Simulation summary

crystal, case, method, remark, result
3C-SiC (F-43m) with O on 6.25% of the Si sites (3.0×10²¹ cm⁻³), "periodic array of neutral dopants, at the undoped r2SCAN lattice, site symmetry mm2, no spin-orbit coupling", LAK on r2SCAN geometries, not checked against measurements, "ΔE_VBM (doped minus undoped, host cores aligned) -0.022 eV; Bloch spectral weight of the VB edge 76 %; percentage contribution of oxygen to the valence band maximum (VBM) 7.0 %; VBM exchange splitting ΔEex (minority − majority) 0.090 eV; ΔEC on doping (host-core aligned) 0.391 eV; spectral weight retained by the conduction band edge 83 %"
InGaZnO4 (R3m) doped with cerium to 7.7×10²⁰ atoms/cm³ (6.25% of the gallium sites), "periodically doped crystal, Ga and Zn segregated by layer, neutral dopants, cell held at the pristine r2SCAN size and shape, no spin-orbit interaction", LAK on r2SCAN geometries, not checked against measurements; its carriers are neither clearly free nor bound, "ΔE_VBM (doped minus undoped, host cores aligned) 0.004 eV; Bloch spectral weight of the VB edge 96 %; percentage contribution of cerium to the valence band maximum (VBM) 0.1 %; VBM exchange splitting ΔEex (minority − majority) 0.001 eV"
2H-MoS2 (P63/mmc) with I on 1% of the S sites (3.7×10²⁰ cm⁻³), "bulk layered crystal, periodic array of neutral dopants, at the undoped r2SCAN+rVV10 lattice, no spin-orbit coupling", r2SCAN on r2SCAN+rVV10 geometries, not checked against measurements; its carriers are neither clearly free nor bound, "ΔE_VBM (doped minus undoped, host cores aligned) -0.007 eV; Bloch spectral weight of the VB edge 99 %; percentage contribution of iodine to the valence band maximum (VBM) 0.1 %; VBM exchange splitting ΔEex (minority − majority) 0.012 eV"
"Mn-doped In2O3 (Ia-3, 9.5×10²⁰ cm⁻³, 3.12% of In sites substituted)", "neutral dopant in a periodic supercell, site coordinated by 6 O, undoped r2SCAN lattice parameters, site symmetry 2, without SOC", DFT-r2SCAN, "not checked against measurements; another form is close in energy, and other methods may prefer it", "ΔE_VBM (doped minus undoped, host cores aligned) 0.013 eV; Bloch spectral weight of the VB edge 85 %; percentage contribution of manganese to the valence band maximum (VBM) 1.6 %; VBM exchange splitting ΔEex (minority − majority) 0.027 eV; ΔEC on doping (host-core aligned) 0.077 eV; spectral weight retained by the conduction band edge 98 %"